{"compound": "V4C3", "space_group": "C2/m, no. 12", "method": "r2SCAN+SOC", "formation energy [eV atom⁻¹]": -0.59}
{"compound": "K2RbH2F", "space_group": "I4/mmm, no. 139", "method": "DFT (r2SCAN)", "electron effective mass m* [m₀]": 0.83}
{"compound": "L12 Pt3Ni", "space_group": "Pm-3m, no. 221", "method": "MN15-L", "maximum spin magnetic moment on a single atom [Bohr magnetons]": 0.007}
{"compound": "IrRhAl4", "space_group": "C2/m", "method": "DFT-PBEsol", "minimum optical phonon frequency ω_min at the Γ point (imaginary modes negative) [cm⁻¹]": 109.4}
{"compound": "Al3AsSb2", "space_group": "P3m1, no. 156", "method": "DFT (LDA)", "computed smallest direct gap [eV]": 0.383}
{"compound": "BiTlMgCl6", "space_group": "P312, no. 149", "system": "(11-20) in-plane biaxial strain of -1.2%", "method": "DFT-PBEsol", "minimum optical phonon frequency ω_min at the Γ point (imaginary modes negative) [cm⁻¹]": 25.21, "mean electronic dielectric constant ε_∞": 3.615, "static refractive index n(0) averaged over directions": 1.901}
{"compound": "Ga3LaO6", "space_group": "Pc, no. 7", "method": "DFT-PBEsol", "ε(0)": 22.6}
{"compound": "Ag2AuPd5", "space_group": "P2/m, no. 10", "method": "DFT (r2SCAN)", "electronic DOS in a window of about ±0.2 eV centered on the Fermi energy [states/eV per atom]": 0.979}
{"compound": "Cu2LaP2", "space_group": "I4/mmm, no. 139", "method": "HSEsol", "electronic DOS in a window of about ±0.2 eV centered on the Fermi energy [states/eV per atom]": 0.258}
{"compound": "IrPTe", "space_group": "P213, no. 198", "method": "LAK", "cell volume per atom [Å^3/atom]": 19.1}
{"compound": "VBi2SbO8", "space_group": "I-4, no. 82", "method": "PET-OMat-S+D3(BJ) (machine-learned potential)", "G_VRH [GPa]": 25.29, "Young's modulus (Voigt–Reuss–Hill average) [GPa]": 71.23, "highest Γ-point phonon frequency of the simulation cell [cm⁻¹]": 764.5, "Poisson's ratio (Voigt–Reuss–Hill average)": 0.408, "longitudinal wave velocity of the polycrystalline aggregate [km/s]": 4.682, "S-wave velocity of the polycrystalline material [km/s]": 1.843}
{"compound": "NiCuIn", "space_group": "Amm2", "method": "AM05", "cell volume per atom [Å^3/atom]": 15.8}
{"compound": "Ti2ZrErP2", "space_group": "I4mm, no. 107", "method": "PET-OMat-S (machine-learned potential)", "minimum optical phonon frequency ω_min at the Γ point (imaginary modes negative) [cm⁻¹]": 122.1}
{"compound": "YSc4GaN6", "space_group": "Pmmm", "method": "DFT-PBEsol", "B_0 [GPa]": 202}
{"compound": "hexagonal NbB2", "system": "(10-10) in-plane biaxial strain of -0.8%", "method": "PBEsol+SOC", "electronic DOS in a window of about ±0.2 eV centered on the Fermi energy [states/eV per atom]": 0.324, "average v_F [10⁵ m/s]": 8.443, "energy difference ΔE with respect to the unstrained lattice [meV per atom]": 2.461, "⟨σ_∥⟩ (tension positive) [GPa]": -5.459}
{"compound": "Hf3N4", "space_group": "R-3m, no. 166", "method": "PET-OMAD-S (machine-learned potential)", "minimum optical phonon frequency ω_min at the Γ point (imaginary modes negative) [cm⁻¹]": 63.78}
{"compound": "CdZn5S4Te2", "space_group": "P3m1", "method": "DFT-PBEsol", "minimum optical phonon frequency ω_min at the Γ point (imaginary modes negative) [cm⁻¹]": 21.64}
{"compound": "Na2MgSiSe4", "space_group": "I-42m", "method": "DFT (r2SCAN)", "minimum optical phonon frequency ω_min at the Γ point (imaginary modes negative) [cm⁻¹]": 65.71}
{"compound": "ordered MgS0.6Se0.4", "space_group": "Cm, no. 8", "system": "(001) in-plane biaxial strain of +1.2%", "method": "DFT-PBEsol", "remark": "without LO-TO splitting", "top zone-centre optical mode [cm⁻¹]": 352}
{"compound": "Zr2SnSe3Te3", "space_group": "Cm, no. 8", "method": "DFT (r2SCAN)", "remark": "doubtful: it includes the strain energy of another functional's geometry", "formation energy [eV atom⁻¹]": -0.92}
{"compound": "1T-SnSe2", "space_group": "P-3m1, no. 164", "system": "P = 1 GPa", "method": "rVV10", "remark": "without LO-TO splitting", "top zone-centre optical mode [cm⁻¹]": 222}
{"compound": "Nb3N2", "space_group": "R-3c, no. 167", "method": "DFT-PBEsol", "minimum optical phonon frequency ω_min at the Γ point (imaginary modes negative) [cm⁻¹]": 170.8, "phonon-limited basal-plane resistivity at 300 K [μΩ-cm]": 42.13, "phonon-induced electrical resistivity in the c direction at 300 K [μΩ-cm]": 37.69, "λ_ep": 0.634, "average distance an electron travels between collisions at 300 K [nm]": 3.264}
{"compound": "Pd3Hf2Mg", "space_group": "P4/mmm, no. 123", "method": "hybrid DFT (HSE06)", "cell volume per atom [Å^3/atom]": 17.8}
{"compound": "Ga2TeSSe", "space_group": "Cc, no. 9", "method": "WC", "remark": "doubtful: it includes the strain energy of another functional's geometry", "formation energy [eV atom⁻¹]": -0.48}